Task: estimate the r²SCAN result for MgZn2Cl6 [C2/m] (-1.5% biaxial strain in the (001) plane) (remark: doubtful).
Answer: hole mass (harmonic mean over directions) 1.117 m_e

Task: estimate the r²SCAN+rVV10 result for Li4BaAs2 [R-3m, rhombohedral].
Answer: hole mass (harmonic mean over directions) 0.426 m_e

Task: estimate the EV93 result for CdSrF4 [Cmcm, orthorhombic] (remark: doubtful).
Answer: hole mass (harmonic mean over directions) 2.806 m_e

Q: What does EV93 give for In2NaBr3 [C2/c, monoclinic] (C2 chemical order, 56% hetero-pairs) (remark: doubtful)?
A: The hole mass (harmonic mean over directions) is 0.790 m_e.

Q: What does vdW-DF-cx give for TlCdN3O6 [R3, rhombohedral]?
A: The hole mass (harmonic mean over directions) is 1.528 m_e.

Q: What does r²SCAN+D3(BJ) give for C7H5AtO2 [P21, monoclinic] (remark: doubtful)?
A: The hole mass (harmonic mean over directions) is 1.714 m_e.

Task: estimate the r²SCAN result for KAsHf2O6 [Amm2, orthorhombic] (under 6 GPa pressure).
Answer: hole mass (harmonic mean over directions) 1.816 m_e

Task: estimate the r²SCAN-L result for RuMg2H6 [Fm-3m, cubic] (under 12 GPa pressure) (remark: doubtful).
Answer: hole mass (harmonic mean over directions) 8.343 m_e

Q: What does SCAN give for PdSrO3 [P63/mmc, hexagonal] (cell parameters taken from BaPdO3)?
A: The hole mass (harmonic mean over directions) is 2.286 m_e.

Task: estimate the r²SCAN result for SnGeSi4N8 [Pm, monoclinic] (uniaxial strain ε = -1% along [100]).
Answer: hole mass (harmonic mean over directions) 1.424 m_e

Task: estimate the GGA-PBEsol result for RbLaS2 [R-3m].
Answer: hole mass (harmonic mean over directions) 0.750 m_e, shear modulus (Hill average) 23.05 GPa, Young's modulus (Hill average) 58.13 GPa, elastic constant C11 80.13 GPa and elastic constant C12 25.18 GPa

Q: What does GGA-PBEsol give for O3-type CoNaO2 (uniaxial strain ε = +1% along [1-100]) (remark: doubtful)?
A: The hole mass (harmonic mean over directions) is 4.385 m_e.

Q: What does rVV10 give for C10H10F6IN2P [C2/m] (-0.5% biaxial strain in the (100) plane) (remark: doubtful)?
A: The hole mass (harmonic mean over directions) is 1.633 m_e.

Task: estimate the rMGGAC result for TaLiO2 [P63/mmc, hexagonal].
Answer: hole mass (harmonic mean over directions) 0.685 m_e

Q: What does PBEsol+D3(BJ) give for ZnInGaSe3Te [P1] (-1.2% uniaxial strain along [100])?
A: The hole mass (harmonic mean over directions) is 0.271 m_e.

Task: estimate the r²SCAN+D3(BJ) result for C9H11ClN2O [P-1, triclinic] (under 1.5 GPa pressure) (remark: doubtful).
Answer: hole mass (harmonic mean over directions) 1.638 m_e

Q: What does r²SCAN+rVV10 give for As2SeSBr2 [Pm, monoclinic]?
A: The hole mass (harmonic mean over directions) is 1.123 m_e.

Q: What does GGA-PBEsol give for MgPb4S3Se2 [I4mm, tetragonal] (applied [100]–[001] shear of +3%) (remark: doubtful)?
A: The hole mass (harmonic mean over directions) is 0.238 m_e.

Q: What does r²SCAN give for ZnMg4SSe4 [P1, triclinic] (uniaxial strain ε = -3% along [001])?
A: The hole mass (harmonic mean over directions) is 0.578 m_e, the energy relative to the unstrained cell is 3.883 meV/atom and the uniaxial stress, positive in tension is -1.597 GPa.

Q: What does N12 give for C6Br6 [P21/c] (+0.75% biaxial strain in the (100) plane)?
A: The hole mass (harmonic mean over directions) is 2.538 m_e.

Task: estimate the LDA result for Ba4Ta2O9 [P63/m] (remark: doubtful).
Answer: hole mass (harmonic mean over directions) 7.321 m_e

Task: estimate the r²SCAN+rVV10+SOC result for AuCsF6 [R-3, rhombohedral] (remark: doubtful: this method may have relaxed the cell to another structure than the given one).
Answer: hole mass (harmonic mean over directions) 6.745 m_e

Q: What does mBEEF give for SrGe2I6 [C2/m, monoclinic] (+1% equibiaxial strain in (001)) (remark: doubtful)?
A: The hole mass (harmonic mean over directions) is 0.977 m_e.

Task: estimate the r²SCAN+D3(BJ) result for C8H20AuF6N4P [C2/m, monoclinic] (under 1 GPa pressure) (remark: doubtful).
Answer: hole mass (harmonic mean over directions) 3.217 m_e

Task: estimate the r²SCAN result for NbTiLaO6 [P-31c, trigonal] (remark: doubtful).
Answer: hole mass (harmonic mean over directions) 0.939 m_e

Q: What does LDA give for C2H6Zn [P21/c] (remark: doubtful)?
A: The hole mass (harmonic mean over directions) is 1.941 m_e.

Task: estimate the r²SCAN+D3(BJ) result for C18H10O4 [P-1, triclinic] (remark: doubtful).
Answer: hole mass (harmonic mean over directions) 0.915 m_e

Q: What does TASK give for Nb2Mg3O8 [C2/m, monoclinic] (remark: doubtful)?
A: The hole mass (harmonic mean over directions) is 3.231 m_e.

Q: What does LDA give for ZrGeO4 [I41/amd, tetragonal]?
A: The hole mass (harmonic mean over directions) is 2.301 m_e.

Task: estimate the HSE06+D3 result for C7H6N2 [P21, monoclinic] (under 2 GPa pressure) (remark: doubtful).
Answer: hole mass (harmonic mean over directions) 4.780 m_e

Q: What does TASK give for Bi4MgSrO8 [Cm, monoclinic] (remark: doubtful)?
A: The hole mass (harmonic mean over directions) is 1.593 m_e.

Task: estimate the vdW-DF result for SrKGeO3F [P-6m2, hexagonal] (remark: doubtful).
Answer: hole mass (harmonic mean over directions) 1.562 m_e